[HSE06-D3(BJ)//r2SCAN+rVV10 with a ωB97M-V cluster correction] β-Si₃N₄(0001) slab covered with 6.0 Cl/nm² and 6.0 NH/nm², etch step (*N)SiCl3 + HF(g) → *NH + SiCl3F(g) (HF breaking the last Si-N back bond; once the site has reacted with 2 HCl), 1.50 nm² supercell (remark: r2SCAN+rVV10 missed its lab check on barriers; a higher saddle may lie on the way; includes the strain of a crowded layer): barrier height ΔE‡ above the adsorbed pre-reaction complex = 0.93 eV, transition-state energy relative to the separated reactants = 0.72 eV, Ea,rev (from adsorbed products) = 2.71 eV, maximum energy increase from any state to any later state along the reaction path, counting desorption = 0.93 eV
[HSE06-D3(BJ)//r2SCAN+rVV10 with a ωB97M-V cluster correction] a-SiO₂ with 4.1 F atoms/nm², etch step (*O)2SiF2 + CHF3(g) → (*O)SiF3 + *OCHF2 (CHF3 breaking the Si-O back bond; once the site has reacted with 1 HF), Si site, starting coordination 2 F (1.56, 1.57 Å) + 2 O (1.60, 1.60 Å), rupture of the 1.60 Å bond, lateral cell area 1.45 nm² (remark: r2SCAN+rVV10 missed its lab check on barriers; one patch of a glass that a learned potential made; one site of one small amorphous model; the surface is metastable, as it has a lower form): barrier height ΔE‡ above the adsorbed pre-reaction complex = 2.65 eV, transition-state energy relative to the separated reactants = 2.36 eV, reverse barrier = 2.69 eV, overall forward barrier (maximum energy rise between any two states in reaction order) = 2.65 eV
[r2SCAN+rVV10] Si(100)-(2×1), with one F on each dimer atom, etch step (*Si)2SiF2 + Cl2(g) → (*Si)SiClF2 + *SiCl (Cl2 breaking the Si-Si back bond; once the site has reacted with 1 F2), 1.18 nm² cell (remark: this method missed its lab check on barriers; a lower path may exist; for an etchant aimed at that atom, though a free one may go elsewhere): barrier height ΔE‡ above the adsorbed pre-reaction complex = 0.57 eV, transition-state energy relative to the separated reactants = 0.33 eV, overall forward barrier (maximum energy rise between any two states in reaction order) = 0.57 eV
[RPBE//r2SCAN+rVV10] unpassivated Ge(100) p(2×2) surface with buckled dimers, reaction Ti(NMe2)4 → Ti(NMe2)3* + NMe2* (dissociative adsorption), surface cell area 1.28 nm² (remark: r2SCAN+rVV10 missed its lab check on barriers; a higher saddle may lie on the way; a more strongly bound state lies off this path; the saddle covers only a later part of the step): ΔE‡ (from the adsorbed state) = 0.15 eV, max(Ej − Ei) over all states i and later states j of the reaction path = 0.69 eV